Simulation summary

We ran r2SCAN on monoclinic Na₃Mn₄O₈ (sodium manganese oxide) (#12) and found that its ΔE_f is -2.02 eV/atom.
We ran r2SCAN on cubic LiTl₃F₆ (lithium thallium fluoride) (#225) and found that its ΔE_f is -2.23 eV/atom.
When GdBO3 (P21/c) is calculated with PBE, the ΔE_f is -2.86 eV/atom.
When trigonal KNaHgTe₂ (potassium sodium mercury telluride) (#156) is calculated with r2SCAN, the ΔE_f is -0.82 eV/atom.
We ran r²SCAN+rVV10 on tetragonal Ca₄InBr₂Cl (#139) and found that its ΔE_f is -1.43 eV/atom.
We ran r²SCAN+rVV10 on Ag3AsS4 (Pmn21) and found that its ΔE_f is -0.14 eV/atom.
When triclinic TlFeSbI₆ (#2) is calculated with r²SCAN+rVV10, the ΔE_f is -0.38 eV/atom.
We ran r²SCAN+D4 on Si2H5Cl3 (P1) and found that its ΔE_f is -0.57 eV/atom.